Calculated properties

At the r2SCAN, with faces that a learned potential relaxed and DFT didn't level, potassium tungsten nitride (KW₂N₃) [P6̄m2, hexagonal] shows a nanoparticle formation energy ΔE_f at a size of 5 nm, using slab models relaxed only with a machine-learned interatomic potential of -0.409 eV/atom.

At the r2SCAN+rVV10, with faces that a learned potential relaxed and DFT didn't level, potassium strontium gold telluride (KSrAuTe) [P4/mmm, tetragonal] (face: (0 0 1)) shows a nanoparticle formation energy ΔE_f at a size of 5 nm, using slab models relaxed only with a machine-learned interatomic potential of -0.950 eV/atom.

At the r2SCAN, with faces that a learned potential relaxed and DFT didn't level, Lu2Co2I [P63/mmc] (face: (0 0 1)) shows a nanoparticle formation energy ΔE_f at a size of 5 nm, using slab models relaxed only with a machine-learned interatomic potential of -0.378 eV/atom.

According to PBEsol, with faces that a learned potential relaxed and DFT didn't, Al₄BrCu₄PSe₆ [F4̄3m, cubic] has a nanoparticle formation energy ΔE_f at a size of 5 nm, using slab models relaxed only with a machine-learned interatomic potential of -0.433 eV/atom.

According to r2SCAN, with faces that a learned potential relaxed and DFT didn't, gadolinium iron iodide (Gd₂Fe₂I) [P6₃/mmc, hexagonal] (face: (0 0 1)) has a nanoparticle formation energy ΔE_f at a size of 5 nm, using slab models relaxed only with a machine-learned interatomic potential of -0.251 eV/atom.

At the r2SCAN+rVV10, with faces that a learned potential relaxed and DFT didn't level, La₃NTe [P6₃/mmc, hexagonal] shows a nanoparticle formation energy ΔE_f at a size of 5 nm, using slab models relaxed only with a machine-learned interatomic potential of -1.161 eV/atom.

At the r2SCAN+rVV10, with faces that a learned potential relaxed and DFT didn't level, Ge₂KTe₂Y₂ [R3̄m, rhombohedral] shows a nanoparticle formation energy ΔE_f at a size of 5 nm, using slab models relaxed only with a machine-learned interatomic potential of -1.045 eV/atom.

According to revTPSS, with faces that a learned potential relaxed and DFT didn't, Zr3O [P6222] has a nanoparticle formation energy ΔE_f at a size of 5 nm, using slab models relaxed only with a machine-learned interatomic potential of -1.161 eV/atom.

According to r2SCAN, with faces that a learned potential relaxed and DFT didn't, lithium strontium copper nitride (Li₂SrCu₂N₂) [P4/mbm, tetragonal] has a nanoparticle formation energy ΔE_f at a size of 5 nm, using slab models relaxed only with a machine-learned interatomic potential of -0.313 eV/atom.

At the r2SCAN+rVV10, with faces that a learned potential relaxed and DFT didn't level, AsGe₈Sn [R3̄m, rhombohedral] shows a nanoparticle formation energy ΔE_f at a size of 5 nm, using slab models relaxed only with a machine-learned interatomic potential of 0.145 eV/atom.

According to r2SCAN+rVV10, with faces that a learned potential relaxed and DFT didn't, cesium titanium niobium antimonide (CsTi₂Nb₄Sb₆) [C2/m, monoclinic] has a nanoparticle formation energy ΔE_f at a size of 5 nm, using slab models relaxed only with a machine-learned interatomic potential of -0.261 eV/atom.

At the r2SCAN+rVV10, with faces that a learned potential relaxed and DFT didn't level, KSi25P5 [Imm2] shows a nanoparticle formation energy ΔE_f at a size of 5 nm, using slab models relaxed only with a machine-learned interatomic potential of 0.086 eV/atom.

At the r2SCAN, with faces that a learned potential relaxed and DFT didn't level, LiNiVO4 [Imma] shows a nanoparticle formation energy ΔE_f at a size of 5 nm, using slab models relaxed only with a machine-learned interatomic potential of -2.112 eV/atom.

According to r2SCAN+U, with faces that a learned potential relaxed and DFT didn't, Ni₅O₇Si [C2/m, monoclinic] has a nanoparticle formation energy ΔE_f at a size of 5 nm, using slab models relaxed only with a machine-learned interatomic potential of -1.545 eV/atom.

At the r2SCAN+rVV10, with faces that a learned potential relaxed and DFT didn't level, copper gallium telluride (CuGa₃Te₅) [P2₁3, cubic] shows a nanoparticle formation energy ΔE_f at a size of 5 nm, using slab models relaxed only with a machine-learned interatomic potential of -0.211 eV/atom.

According to r2SCAN, with faces that a learned potential relaxed and DFT didn't, barium zirconium tantalum oxide (Ba₈Zr₃Ta₄O₂₄) [Cmmm, orthorhombic] has a nanoparticle formation energy ΔE_f at a size of 5 nm, using slab models relaxed only with a machine-learned interatomic potential of -3.251 eV/atom.

According to r2SCAN, with faces that a learned potential relaxed and DFT didn't, Fe₆GeTe₃ [P6₃/m, hexagonal] has a nanoparticle formation energy ΔE_f at a size of 5 nm, using slab models relaxed only with a machine-learned interatomic potential of 0.122 eV/atom.

According to r2SCAN, with faces that a learned potential relaxed and DFT didn't, pyrochlore yttrium dititanate [Fd3̄m, cubic] has a nanoparticle formation energy ΔE_f at a size of 5 nm, using slab models relaxed only with a machine-learned interatomic potential of -3.508 eV/atom.

According to r2SCAN+rVV10, with faces that a learned potential relaxed and DFT didn't, silver rhodium telluride (AgRh₂Te₄) [C2/m, monoclinic] has a nanoparticle formation energy ΔE_f at a size of 5 nm, using slab models relaxed only with a machine-learned interatomic potential of -0.196 eV/atom.

According to r2SCAN+rVV10, with faces that a learned potential relaxed and DFT didn't, cesium scandium oxide (Cs₆Sc₈O₁₅) [C2/m, monoclinic] has a nanoparticle formation energy ΔE_f at a size of 5 nm, using slab models relaxed only with a machine-learned interatomic potential of -3.034 eV/atom.

According to r2SCAN, with faces that a learned potential relaxed and DFT didn't, BaHf6Ta2Sb4S24 [P-1] has a nanoparticle formation energy ΔE_f at a size of 5 nm, using slab models relaxed only with a machine-learned interatomic potential of -1.198 eV/atom.

According to r2SCAN+U, with faces that a learned potential relaxed and DFT didn't, lithium copper fluoride (Li₃CuF₆) [R3̄, rhombohedral] has a nanoparticle formation energy ΔE_f at a size of 5 nm, using slab models relaxed only with a machine-learned interatomic potential of -2.533 eV/atom.

According to r2SCAN+rVV10, with faces that a learned potential relaxed and DFT didn't, As₄HgSi₂Zn [I4̄2m, tetragonal] (face: (0 0 1)) has a nanoparticle formation energy ΔE_f at a size of 5 nm, using slab models relaxed only with a machine-learned interatomic potential of 0.046 eV/atom.

According to r2SCAN+rVV10, with faces that a learned potential relaxed and DFT didn't, lanthanum bismuth telluride (La₃BiTe₃) [P2₁3, cubic] has a nanoparticle formation energy ΔE_f at a size of 5 nm, using slab models relaxed only with a machine-learned interatomic potential of -1.538 eV/atom.

According to r2SCAN, with faces that a learned potential relaxed and DFT didn't, Pt2Sc2O7 [Fd-3m] has a nanoparticle formation energy ΔE_f at a size of 5 nm, using slab models relaxed only with a machine-learned interatomic potential of -1.960 eV/atom.

At the r2SCAN+rVV10, with faces that a learned potential relaxed and DFT didn't level, tantalum indium carbide (Ta₃InC₂) [P6₃/mmc, hexagonal] shows a nanoparticle formation energy ΔE_f at a size of 5 nm, using slab models relaxed only with a machine-learned interatomic potential of -0.314 eV/atom.

According to r2SCAN+rVV10, with faces that a learned potential relaxed and DFT didn't, Ga₂Na₂Se₆Si [I4/mcm, tetragonal] has a nanoparticle formation energy ΔE_f at a size of 5 nm, using slab models relaxed only with a machine-learned interatomic potential of -0.806 eV/atom.

At the r2SCAN, with faces that a learned potential relaxed and DFT didn't level, Ge₂Mn₅Si [Cmcm, orthorhombic] shows a nanoparticle formation energy ΔE_f at a size of 5 nm, using slab models relaxed only with a machine-learned interatomic potential of -0.072 eV/atom.

At the r2SCAN, with faces that a learned potential relaxed and DFT didn't level, O₇Si₄Te [P6̄2c, hexagonal] shows a nanoparticle formation energy ΔE_f at a size of 5 nm, using slab models relaxed only with a machine-learned interatomic potential of -2.439 eV/atom.

According to r2SCAN+rVV10, with faces that a learned potential relaxed and DFT didn't, AsIn₄P₃ [P4̄3m, cubic] has a nanoparticle formation energy ΔE_f at a size of 5 nm, using slab models relaxed only with a machine-learned interatomic potential of -0.167 eV/atom.

At the r2SCAN, with faces that a learned potential relaxed and DFT didn't level, Co₄ILa₃Si₄ [I4̄m2, tetragonal] shows a nanoparticle formation energy ΔE_f at a size of 5 nm, using slab models relaxed only with a machine-learned interatomic potential of -0.630 eV/atom.

At the r2SCAN+rVV10, with faces that a learned potential relaxed and DFT didn't level, indium tantalum sulfide (InTaS₂) [P6̄m2, hexagonal] shows a nanoparticle formation energy ΔE_f at a size of 5 nm, using slab models relaxed only with a machine-learned interatomic potential of -0.873 eV/atom.